Calculated properties

Q: What does r²SCAN give for In4NAsSb2 (P3m1)?
A: The density of states within about 0.2 eV of the Fermi energy is 0.185 states/eV per atom.

Task: estimate the rev-vdW-DF2 result for orthorhombic PtSi2 (Pnnm, no. 58).
Answer: density of states within about 0.2 eV of the Fermi energy 0.341 states/eV per atom, VRH shear modulus G 73.14 GPa, Hill Young's modulus E_H 188.7 GPa, ν_VRH 0.290, longitudinal wave speed c_L in a polycrystal 5.375 km/s and polycrystalline transverse sound velocity 2.923 km/s

Task: estimate the HSE06 result for cubic Zr6GeSb (Pm-3, no. 200).
Answer: density of states within about 0.2 eV of the Fermi energy 1.030 states/eV per atom

Task: estimate the HSE06 result for tetragonal BaZnSb2 (I4/mmm, no. 139) (same cell size and shape as BaZnBi2).
Answer: density of states within about 0.2 eV of the Fermi energy 0.098 states/eV per atom

Task: estimate the HISS result for tetragonal ZrCoAs (P4/nmm, no. 129) (same cell size and shape as ZrIrAs).
Answer: density of states within about 0.2 eV of the Fermi energy 0.249 states/eV per atom

Task: estimate the WC result for monoclinic HfV2TiN2 (Pm, no. 6) (remark: doubtful: the cell's symmetry or starting geometry may have kept it from a lower structure).
Answer: density of states within about 0.2 eV of the Fermi energy 0.721 states/eV per atom

Task: estimate the WC result for orthorhombic Au2Cu (Cmcm, no. 63) (-1% isotropic strain within the (001) plane).
Answer: density of states within about 0.2 eV of the Fermi energy 0.261 states/eV per atom

Task: estimate the PBEsol result for rhombohedral Ta2WB6 (R-3m, no. 166) (+2% uniaxial strain parallel to [11-20]).
Answer: density of states within about 0.2 eV of the Fermi energy 0.399 states/eV per atom, elastic strain energy 5.042 meV atom⁻¹ and longitudinal stress in uniaxial tension (+) or compression (−) 8.827 GPa

Q: What does HSE06 give for Zr2BN (Cmcm)?
A: The density of states within about 0.2 eV of the Fermi energy is 0.240 states/eV per atom, the VRH shear modulus G is 134.3 GPa, the Hill Young's modulus E_H is 334.5 GPa, the ν_VRH is 0.245, the longitudinal wave speed c_L in a polycrystal is 7.663 km/s and the polycrystalline transverse sound velocity is 4.453 km/s.

Q: What does PBEsol+SOC give for La4BiSbSe2 (P2/m)?
A: The density of states within about 0.2 eV of the Fermi energy is 0.469 states/eV per atom.

Q: What does vdW-DF3-opt2 give for tetragonal Ru2NiAl2 (I4mm, no. 107) (+1.2% uniaxial strain parallel to [001])?
A: The density of states within about 0.2 eV of the Fermi energy is 1.104 states/eV per atom.

Task: estimate the r²SCAN result for Nd2MnReSn2 (P-4m2) (remark: doubtful).
Answer: density of states within about 0.2 eV of the Fermi energy 1.107 states/eV per atom, spin polarization near the Fermi level 41.49 % and largest atomic spin magnetic moment 3.739 μB

Q: What does PBEsol give for SrIrFe (Imma)?
A: The density of states within about 0.2 eV of the Fermi energy is 0.857 states/eV per atom, the spin polarization near the Fermi level is -48.88 %, the VRH shear modulus G is 45.54 GPa, the Hill Young's modulus E_H is 120.3 GPa, the largest atomic spin magnetic moment is 2.554 μB and the ν_VRH is 0.321.

Task: estimate the rev-vdW-DF2 result for hexagonal PtMo2Se4Te2 (P-6m2, no. 187).
Answer: density of states within about 0.2 eV of the Fermi energy 0.252 states/eV per atom

Task: estimate the r2SCAN+rVV10 result for TiSn2Te6 (R-3).
Answer: density of states within about 0.2 eV of the Fermi energy 0.675 states/eV per atom

Task: estimate the r²SCAN result for rhombohedral In4BN4As (R3m, no. 160) (external pressure of 1 GPa).
Answer: density of states within about 0.2 eV of the Fermi energy 0.175 states/eV per atom

Q: What does r²SCAN give for TiNbWRu3 (P4mm)?
A: The density of states within about 0.2 eV of the Fermi energy is 0.861 states/eV per atom.

Task: estimate the PBEsol result for rhombohedral Pd3Pt2Ni3 (R3m, no. 160) (external pressure of 12 GPa).
Answer: density of states within about 0.2 eV of the Fermi energy 1.526 states/eV per atom, spin polarization near the Fermi level -50.70 % and largest atomic spin magnetic moment 0.801 μB

Q: What does OFR2 give for ZnAuSb (P63mc)?
A: The density of states within about 0.2 eV of the Fermi energy is 0.384 states/eV per atom.

Task: estimate the LDA result for AuGe4BiSb4 (P2) (at 3 GPa).
Answer: density of states within about 0.2 eV of the Fermi energy 0.451 states/eV per atom

Task: estimate the PBEsol result for rhombohedral HfNb2Si2C5 (R3m, no. 160) (-1.5% isotropic strain within the (0001) plane).
Answer: density of states within about 0.2 eV of the Fermi energy 0.384 states/eV per atom, elastic strain energy 6.825 meV atom⁻¹ and mean in-plane normal stress in the tension-positive convention -5.688 GPa

Q: What does TM give for hexagonal HfFeSb (P6_3mc, no. 186)?
A: The density of states within about 0.2 eV of the Fermi energy is 0.745 states/eV per atom, the spin polarization near the Fermi level is -75.75 % and the largest atomic spin magnetic moment is 1.084 μB.

Task: estimate the r²SCAN result for tetragonal RuIr8 (I4/mmm, no. 139) (-3% uniaxial strain parallel to [100]).
Answer: density of states within about 0.2 eV of the Fermi energy 0.796 states/eV per atom, elastic strain energy 27.31 meV atom⁻¹ and longitudinal stress in uniaxial tension (+) or compression (−) -21.36 GPa

Task: estimate the r²SCAN result for Cu3Ni3Sn2 (Pm) (-1.2% biaxial strain in the (010) plane).
Answer: density of states within about 0.2 eV of the Fermi energy 0.446 states/eV per atom, elastic strain energy 3.344 meV atom⁻¹ and mean in-plane normal stress in the tension-positive convention -3.301 GPa

Task: estimate the PBEsol result for Gd2Rh3Al (R-3m) (at 5 GPa).
Answer: density of states within about 0.2 eV of the Fermi energy 0.450 states/eV per atom, spin polarization near the Fermi level -1.22 % and largest atomic spin magnetic moment 6.804 μB

Q: What does r²SCAN give for Zr4N2SbS (P-6m2)?
A: The density of states within about 0.2 eV of the Fermi energy is 0.341 states/eV per atom.

Task: estimate the BLYP result for trigonal Y2O (P-3m1, no. 164).
Answer: density of states within about 0.2 eV of the Fermi energy 1.195 states/eV per atom and average Fermi velocity 2.561 10⁵ m/s

Task: estimate the rVV10 result for monoclinic TiSnS2Se2 (C2/m, no. 12) (-0.8% isotropic strain within the (100) plane).
Answer: density of states within about 0.2 eV of the Fermi energy 0.249 states/eV per atom, elastic strain energy 0.991 meV atom⁻¹ and mean in-plane normal stress in the tension-positive convention -0.877 GPa

Task: estimate the LDA result for CsCl-type cadmium oxide (external pressure of 6 GPa).
Answer: density of states within about 0.2 eV of the Fermi energy 0.221 states/eV per atom and average Fermi velocity 1.689 10⁵ m/s

Task: estimate the PBEsol result for monoclinic Cr2Fe5Pd3 (P2/m, no. 10) ([001], [010] shear strain component = +1.12%) (remark: doubtful).
Answer: density of states within about 0.2 eV of the Fermi energy 0.993 states/eV per atom, spin polarization near the Fermi level -20.24 %, largest atomic spin magnetic moment 2.857 μB, elastic strain energy 0.391 meV atom⁻¹ and shear stress 0.911 GPa

Task: estimate the SCAN result for hexagonal CaPdP (P6_3/mmc, no. 194) (+1% isotropic strain within the (10-10) plane).
Answer: density of states within about 0.2 eV of the Fermi energy 0.557 states/eV per atom

Q: What does r²SCAN give for B19 MoRh (Pmma, no. 51) (-1% isotropic strain within the (100) plane)?
A: The density of states within about 0.2 eV of the Fermi energy is 0.743 states/eV per atom, the average Fermi velocity is 5.461 10⁵ m/s, the elastic strain energy is 5.642 meV atom⁻¹ and the mean in-plane normal stress in the tension-positive convention is -5.885 GPa.